{"compound": "diamond (carbon)", "system": "B_C–Be_C, ground-state configuration in each charge state", "method": "DD-r2SCAN", "transition level above valence band (0/-1) [eV]": 0.82, "pressure coefficient of the transition level's height above the valence band (0/-1) [meV/GPa]": -2, "pressure coefficient of the transition level's depth below the conduction band (0/-1) [meV/GPa]": 7}
{"compound": "diamond-cubic Ge", "space_group": "Fd-3m", "system": "Cr on Ge's site, at the measured lattice, charge -1, spin 3/2, about C3v symmetry, nucleus: Ge with 4 Ge at 2.42 to 2.45 Å, 4.12 Å from the atom with the most spin, mean of 3 alike", "method": "DD-PBE0 on HSE06 geometries", "remark": "may be spin-contaminated; sensitive to the k-mesh", "net spin on the atom (in its Voronoi cell) [electrons]": 0.013}
{"compound": "bare Ir(111) surface", "system": "ordered monolayer of the carboxylic acid C3H6O2 (R-COOH → RCOO* + ½ H2, R = ethyl), 5.24 molecules/nm², 1 per cell", "method": "optB88-vdW on rev-vdW-DF2 geometries", "remark": "not checked against measurements; a thicker slab probably binds a little more strongly", "reaction energy per molecule (from the uncoated surface and the gas, negative if favourable) [eV]": -1.08}
{"compound": "β-silicon nitride", "space_group": "P6_3/m", "system": "H_i–H_i, overall spin moment 1 μB when the defect charge is -1, 0 μB when it is -2, metastable arrangement when it is -2", "method": "DD-r2SCAN", "remark": "one charge is never the lowest (negative U); a lower electronic state was found; the pair isn't bound at some charges; such values missed their lab check", "vertical photoionization energy (electron release from charge -2) [eV]": 2.96, "vertical emission energy if radiative (hole capture at charge -2) [eV]": 3.99}